Computed values

## Si (C2/m, no. 12), (110) slab, H-passivated thin film, t = 10.2 Å
GGA-PBEsol results
γ (relative to bulk and molecular H2): 0.140 J m⁻²

## 4H-SiC (P63mc), (10-10) surface, 8.0 Å film, hydrogen-capped
PET-OMat-S (machine-learned potential) results
γ (relative to bulk and molecular H2): -0.168 J m⁻²

## zinc-blende SiGe (F-43m, no. 216), (110) slab, H-passivated thin film, t = 4.0 Å
PET-OMAD-S (machine-learned potential) results
γ (relative to bulk and molecular H2): 0.216 J m⁻²

## hexagonal-diamond Ge, (11-20) slab, H-passivated thin film, t = 12.2 Å
SCAN results
remark: doubtful: it includes the strain energy of another functional's geometry
γ (relative to bulk and molecular H2): 0.383 J m⁻²